Simulation summary

## ferroelectric orthorhombic HfO2, F_O–La_Hf center, charge -1, spin 1/2, on the O site with 3 Hf at a mean 2.10 Å, about C1 symmetry, nucleus: O with 3 Hf at 2.08 to 2.17 Å and 1 La at 2.77 Å, 2.17 Å from the atom with the most spin
DFT-HSE06 results
remark: this charge is never the stable one; the electron may be partly the host's own
principal component of A(¹⁷O) with the smallest absolute value: -6.91 MHz
¹⁷O principal hyperfine coupling constant (middle by magnitude): -7.20 MHz
principal component of A(¹⁷O) with the largest absolute value: -23.9 MHz
core-polarization contribution to the ¹⁷O isotropic hyperfine coupling constant: 3.96 MHz